Simulation summary

* LiTlSrBr4 (space group P21/m): r2SCAN shifted to the HSE06 gap with spin–orbit coupling refractive index nb at 589 nm 1.94, refractive index at 589 nm nearly normal to the bc plane 1.95, index of refraction at 589 nm for light polarized 6° from the c-axis 2.01
* half-Heusler PdScSb (space group F-43m): r2SCAN occupation n_5p per Sb atom 3.9, DOS-weighted average of E − E_VBM over occupied Sb 5p states -3.47 eV
* Ir3HfMg2 (space group Cmmm): r2SCAN occupation n_5d per Hf atom 3.1, barycentre of the filled part of the Hf 5d band referenced to the Fermi energy -3.21 eV, occupation n_5d per Ir atom 8.3, barycentre of the filled part of the Ir 5d band referenced to the Fermi energy -2.56 eV
* Ga3RuHf3 (space group Cmcm): r2SCAN occupation n_5d per Hf atom 3.0, barycentre of the filled part of the Hf 5d band referenced to the Fermi energy -2.12 eV, occupation n_4d per Ru atom 7.3, barycentre of the filled part of the Ru 4d band referenced to the Fermi energy -2.61 eV, occupation n_4s per Ga atom 1.0, barycentre of the filled part of the Ga 4s band referenced to the Fermi energy -7.32 eV
* C15H11BrF3NO2S (space group P2_1): r2SCAN+rVV10 heat of formation -0.25 eV/atom
* C14H12BrNO (space group P-1): r2SCAN+rVV10 elastic constant C24 0.1 GPa, elastic constant C25 -0.9 GPa, elastic constant C26 -1.0 GPa, elastic constant C34 -5.1 GPa, elastic constant C35 -5.5 GPa, elastic constant C36 2.4 GPa
* PdMoTi6 (space group I4/mmm): r2SCAN spectral position of the reflectivity minimum 400 nm, reflectance at the dip minimum 52 %
* Sn2PdSc (space group I4/mmm): r2SCAN mean Bader basin volume V_Bader of Sc 12.0 Å^3, mean Bader basin volume V_Bader of Pd 20.7 Å^3, mean Bader basin volume V_Bader of Sn 25.2 Å^3